Calculated properties

According to PET-OMat-S+D3(BJ) (machine-learned potential), Al$_4$P$_2$AsSb (space group Amm2, no. 38) (ε$_{biax}$ = +0.75% in the (001) plane) has a mean κ$_{lat}$ (T = 300 K) of 29.67 W/m-K and an orientation-averaged phonon thermal conductivity at 300 K for isotopically pure material of 30.10 W/m-K. According to r²SCAN, strontium orthogermanate (Sr$_2$GeO$_4$) (space group I4/mmm, no. 139) (ε$_{biax}$ = +2% in the (001) plane) (remark: without LO-TO splitting) has a maximum zone-center phonon frequency (no LO-TO splitting) of 588 1/cm. According to GGA-PBEsol, KLaSe2 (space group R-3m) (on the lattice of KSmSe2) has a lowest zone-centre optic mode frequency (negative when imaginary) of 104.9 1/cm. At the GGA-PBEsol level, WRuRhPt (space group Pmmm) shows a resistivity ρ at 300 K of 21.6 uOhm cm. According to r²SCAN, SrRaSTe (space group R3m, no. 160) (+2% [0001] uniaxial strain) has a volume per atom of 37.1 Å3/atom. At the SOGGA level, GaIn$_5$As$_2$Sb$_4$ (space group C2, no. 5) shows a Debye temperature Θ$_D$ from the average sound velocity of 211.4 K. At the MACE-MPA-0 (machine-learned potential) level, BiBa$_2$O$_6$ (space group Fm$\bar{3}$m, no. 225) (remark: without LO-TO splitting) shows a maximum zone-center phonon frequency (no LO-TO splitting) of 504 1/cm. At the LDA level, CsPbBiCl6 (space group P312) (remark: doubtful: it relaxed to a cell whose proportions differ from the given one's by over 8%; without LO-TO splitting) shows a maximum zone-center phonon frequency (no LO-TO splitting) of 245 1/cm.